Calculated properties

* indium gallium aluminum antimonide InGa₂AlSb₄ (space group P3m1): r2SCAN meta-GGA (remark: without LO-TO splitting) highest phonon wavenumber at q = 0 (without LO–TO splitting) 321 cm-1
* SrSi4O9 (space group C2): DFT (PBEsol) polycrystalline shear modulus in the Voigt-Reuss-Hill approximation 76.69 GPa, E_Hill 196.4 GPa, VRH Poisson's ratio 0.280, polycrystalline P-wave velocity 8.206 km s⁻¹, transverse acoustic velocity vT in polycrystalline form 4.533 km s⁻¹
* BaCa₂Al intermetallic (space group P4/mmm), on the lattice of BaCa2Mg: DFT (PBEsol) (remark: doubtful) density of electronic states g(E) within roughly 0.2 eV on either side of the Fermi level 1.212 states/eV per atom
* Al2BP2As (space group P3m1), -1% biaxial strain in the (10-10) plane: rMS-RPBEl elastic strain energy 2.537 meV atom⁻¹, average of the two in-plane principal stresses (tension taken as positive) -2.171 GPa
* As₃In₂Na₆P (space group Cm): DFT (PBEsol) direction-averaged hole mass mh (harmonic mean) 0.185 mₑ
* CaYRh₂ intermetallic (space group Fm3̄m): r2SCAN meta-GGA bulk resistivity at room temperature 3.9 micro-ohm cm
* barium lanthanum zirconium oxide Ba₂LaZrO₆ (space group C2/m), -0.8% uniaxial strain along [010]: DFT (PBEsol) frequency of the lowest Γ-point optical mode (negative values denote imaginary frequencies) 63.82 cm-1
* NaYIn2Cl6 (space group R3): HSE06 hybrid DFT volume 30.6 Å³ per atom